Formula, Symmetry, Case, Method, Remark, Result
gas-phase reaction CH3CH(CH3)NHCCH → CH3CHCH2 + CHCNH2, -, -, RPBE//PBE0-D3(BJ), the same calculation in ωB97M-V missed its lab check on main-group barriers, "one-step enthalpy of activation, 298 K 225.9 kJ mol⁻¹"
wurtzite zinc oxide, -, "Vac_Zn center, charge +1, spin 3/2, about C3v symmetry, nucleus: Zn with 4 O at 1.96 to 1.98 Å, 3.58 Å from the atom with the most spin, mean of 3 alike", PBEsol on HSE06 geometries, -, CQ(⁶⁷Zn) -0.96 MHz; Voronoi atomic spin population ρ 0.004 electrons
SiBrI → SiBr + I (gas phase), -, -, B2GP-PLYP-D3(BJ)//ωB97X-D3(BJ), not checked against measurements, bond dissociation energy at 0 K 2.89 eV
bare amorphous InGaZnO4, -, "O atom (bonded to N) of intact adsorbed N2O, coverage 0.86 per nm²", r2SCAN+rVV10, "one small patch, and a learned potential made the glass", O-N bond distance 1.16 Å; height z (z = 0 at the top heavy atom of the adsorbate-free surface) 2.2 Å
amorphous Ga2O3 (a-Ga2O3), -, "O atom (bonded to 3 Ga; 3.37 Å from the defect) at an O vacancy holding one H (charge +1; as H on metal; the missing O was bonded to 3 Ga; nearest metals Ga at 1.8 Å, Ga at 2.0 Å, Ga at 2.3 Å, Ga at 3.1 Å and Ga at 3.2 Å)", r2SCAN meta-GGA, such values missed their lab check; a learned potential made the glass, C_Q(¹⁷O) 6.37 MHz; EFG asymmetry parameter η 0.22
alpha-quartz silica, P3_221, "Cu_i–Al_Si center, charge -1, spin 1/2, about C2 symmetry, nucleus: O with 2 Si at 1.60 to 1.72 Å, 2.54 Å from the atom with the most spin, mean of 2 alike", HSE06 hybrid DFT, this charge is never the stable one, principal component of A(¹⁷O) with the smallest absolute value -95.4 MHz; ¹⁷O HFC principal value Aii (second largest in magnitude) -96.5 MHz; ¹⁷O A-tensor eigenvalue of largest magnitude -169 MHz; core correction A1c to the ¹⁷O Fermi-contact hyperfine coupling 18.7 MHz
amorphous indium-gallium oxide (1:1 In:Ga), -, "In atom (bonded to 4 O; to 5 O without the defect; 3.55 Å from the defect) at an O vacancy holding two H (charge +2; as one H on metal and a hydroxyl; the missing O was bonded to 1 In and 2 Ga; nearest metals Ga at 1.8 Å, Ga at 1.9 Å, In at 2.4 Å, Ga at 3.4 Å and In at 3.8 Å)", LAK on r2SCAN geometries, "such values missed their lab check, which had only other elements; a learned potential made the glass; the sign means little, as η is near 1", ¹¹⁵In NQCC (C_Q) -281 MHz
"Gd,Ti-codoped t-ZrO2 (P42/nmc) with 6.25% Gd and 3.12% Ti on the cation sublattice and 1.56% of O sites vacant for charge compensation", -, "0 GPa, Zr29Gd2TiO63 quasirandom supercell, single configuration", r2SCAN meta-GGA, not checked against measurements, ⟨ε∞⟩ 5.04
ruthenium cluster (n = 6) on a monolayer WS2 support, -, "most favorable adsorption geometry found, cluster unreacted with the surface", DFT (PBEsol), the same calculation in r2SCAN+rVV10 missed its lab check; its magnetic state differs between methods, cluster binding energy per atom vs. separated adatoms on the surface (positive = bound) 1.58 eV; energy required to detach a single atom from the cluster onto the bare surface as an isolated adatom 2.16 eV; excess energy per atom relative to the bulk metal 2.73 eV; average energy per atom needed to remove all atoms of the cluster from the surface to vacuum as free atoms 5.04 eV; energy cost of dividing into two surface-bound clusters with 3 and 3 atoms 2.74 eV
amorphous Al2O3 with 7.2×10¹⁴ OH/cm², -, "reaction Hf(MeCp)2Me2 → Hf(MeCp)2Me* + Me* (Hf(MeCp)2Me2 = dimethylbis(methylcyclopentadienyl)hafnium), simulation cell cross-section 2.22 nm²", ωB97M-V//r2SCAN+rVV10, r2SCAN+rVV10 missed its lab check on barriers; a lower path may exist; includes a surface proton's move; one patch of a glass that a learned potential made; the slab has a lower form, activation barrier relative to the adsorbed state 0.98 eV
the aqueous cleavage of the Ge-H bond of GeH(GeH3)2-H (a cluster model of germanium) by OH⁻, -, "no further explicit waters, etchant at 1 mol/L, direct path with no adduct", PBE0-D3(BJ)/SMD//B3LYP-D4, "this method missed its lab check; no saddle was found, so a constrained structure stands in for it; with so few waters the separated reactants lie too high, so the etchant seems too reactive", "free energy of TS1 (forming Ge-O, breaking Ge-H) relative to isolated reactants at 25 °C 82.9 kJ mol⁻¹"
"S-covered Al(110) at a coverage of 13.3 S atoms/nm², starting from the clean surface", -, "removal of one surface atom as Al(g), 0.90 nm^2 surface supercell", RPBE//r2SCAN+rVV10, "not checked against measurements; a rebuilt layer, which a real surface needn't reach; an upper bound", "minimum removal energy over the sites sampled, any ligands coming from the surface 4.01 eV"
solid-state Ta2I10, -, "P-1 molecular crystal, 1 f.u. per primitive unit cell, hypothetical packing using the Nb analogue as template", rev-vdW-DF2, -, Ta-I bond length (avg.) 2.767 Å; closest intermolecular I···I contact 3.93 Å
amorphous indium-zinc oxide (5:1 In:Zn), -, "O atom (bonded to 4 In; 3.26 Å from the defect) at an O vacancy (charge +2; the missing O was bonded to 4 In; nearest metals In at 2.1 Å, In at 2.2 Å, In at 2.3 Å, In at 2.3 Å and In at 3.4 Å)", HSE06 on r2SCAN geometries, such values missed their lab check; a learned potential made the glass; includes a lasting rearrangement of the glass, C_Q(¹⁷O) 1.99 MHz
CaCu5-type SrCu5, P6/mmm, -, DFT (PBEsol), not checked against measurements, "ballistic-limit conductance per cross-sectional area, current crossing the (0001) plane 0.851 ×10¹⁵ S/m²; ballistic-limit conductance per cross-sectional area, current crossing the (10-10) plane 0.608 ×10¹⁵ S/m²; ballistic-limit conductance per cross-sectional area, current crossing the (11-20) plane 0.636 ×10¹⁵ S/m²; ballistic-limit conductance per cross-sectional area, current crossing the (10-11) plane 0.824 ×10¹⁵ S/m²; orientation-averaged ballistic conductance per unit area 0.737 ×10¹⁵ S/m²"
rutile TiO2, -, "(101) film strained 25% of the way to the lattice of MoO2, space group P1, the ideal rutile cell's axes", PBEsol on r2SCAN+rVV10 geometries, this method missed its lab check; its symmetry isn't settled, electronic contribution to the permittivity along a 7.18; high-frequency dielectric constant along b 7.27; high-frequency dielectric constant along c 8.83
zinc-blende gallium phosphide, F-43m, -, r2SCAN meta-GGA, -, maximum phonon frequency 12.1 THz; orientation-averaged slow shear wave velocity 3.53 km/s; direction-averaged vFT 4.01 km/s; directionally averaged longitudinal sound velocity 6.39 km/s
PH3 on a free-standing WSe2 monolayer, -, molecularly adsorbed at 0.66 per nm², r2SCAN+rVV10, -, sum of the net atomic Bader charges over the adsorbate 0.00 e; adsorption-induced vacuum level shift -0.10 eV
neutral Cd atom interacting with a neutral Ta atom in vacuum, -, "most stable electronic state found, E = 0 for the dissociated atoms", scalar-relativistic MP2, not checked against measurements, two-body interaction energy at 0.45 Å separation 5413.5 eV; two-body interaction energy at 0.9 Å separation 413.3 eV; two-body interaction energy at 1 Å separation 255.6 eV
"the aqueous cleavage of the Sn-O bond of Sn(OH)3-OGa(OH)2(H2O) (a cluster model of an oxide of In, Ga, Zn or Sn, such as IGZO or ITO) by H3PO4", -, "3 further explicit waters, etchant at 1 mol/L, an alternative to the lowest path found, a path on which the metal first binds the new group", LC-ωPBE-D3(BJ)/SMD//B3LYP-D4, "this method missed its lab check; the metal has fewer neighbors than in many solids, so may react far more easily than its film; the metal may hold too few waters; ωB97M-V's barriers on metals are below measured ones; forms with a further bridge, which can be much lower, were left out", activation free energy at 25 °C (largest rise from the reactants or any earlier minimum) 54.6 kJ mol⁻¹
Cu2O(100) with 5.6 bridging OH/nm² (model of native copper oxide), -, "reaction Mo(NMe2)4 → Mo(NMe2)3* + NMe2* (with further changes of bonds; Mo(NMe2)4 = tetrakis(dimethylamido)molybdenum), supercell area 1.43 nm², p_gas = 10 Pa", transition-state theory on HSE06-D3(BJ)//r2SCAN+rVV10, "r2SCAN+rVV10 missed its lab check on sticking probabilities; a lower path may exist; its electronic state is in doubt; other bonds change too; the product can fall back, so it assumes a further step that takes 1 s; with estimated vibrations", "base-10 logarithm of the per-site net rate in s⁻¹ at 150 °C, assuming no competing reactions 0.2; base-10 logarithm of the per-site net rate in s⁻¹ at 250 °C, assuming no competing reactions -1.1; base-10 logarithm of the per-site net rate in s⁻¹ at 350 °C, assuming no competing reactions -3.5; base-10 logarithm of the per-site net rate in s⁻¹ at 450 °C, assuming no competing reactions -5.3"
amorphous Si3N4 with 4.3 NH2 and 4.3 NH per 100 Å² of surface, -, "reaction C2H2N3* + H* → triazole at a full inhibitor layer of 1,2,4-triazole (bound by triazole + NH2* → C2H2N3* + NH3; 3.4 per nm²), simulation cell cross-section 1.16 nm²", transition-state theory on HSE06-D3(BJ)//r2SCAN+rVV10, r2SCAN+rVV10 missed its lab check on layers' densities and losses; its edge-sharing tetrahedra may be unusually reactive; one patch of a glass that a learned potential made; the slab has a lower form, "Ea for desorption of the gaseous product (Arrhenius, 250 °C) 2.04 eV; log10 of the desorption rate constant of the gaseous product in s⁻¹ at 250 °C -1.7"
gas-phase dissociative electron attachment e⁻ + Cu(acac)(PH3) → Cu(acac)⁻ + PH3, -, acac: acetylacetonato, r2SCAN-D4//ωB97X-D3(BJ), not checked against measurements, reaction threshold energy from thermochemistry at 0 K 1.16 eV
ZrAl, Cmcm, "Zr_Al–Al_i defect pair, lowest-energy structure identified", RPBE + dilute-defect thermodynamics, not checked against measurements, effective formation energy at 300 °C in the stoichiometric crystal 3.31 eV; Arrhenius formation energy at 300 °C in Al-rich material (0.2 at.% excess Al) 3.92 eV; Arrhenius formation energy at 300 °C in Zr-rich material (0.2 at.% excess Zr) 2.71 eV